First-principles data

Calculations on a surface Zn atom (bonded to 3 O, and to C of the adsorbate; 1.0 Å below the adsorbate-free surface's top heavy atom) beside reacted GaEt3 (split into C4H10Ga (on O) and C2H5 (on Zn)) on (0001)-oriented wurtzite-phase ZnO, surface-hydroxylated to 5.6 bridging OH groups/nm² (areal coverage of 0.92 per square nanometer) with PBEsol ΔSCF on r2SCAN+rVV10 geometries (remark: its lab check passed, but had no case like this; the slab has an unscreened polarization field; the slab's own field lowers the top's lines by roughly 0.2 eV against the substrate's; its calibration, in a metal, may not carry over; other products may be lower) yield a Zn 2p3/2 core-level binding energy (CLBE, from the surface's pre-adsorption vacuum level, aligned to one measured peak) of 1023.97 eV.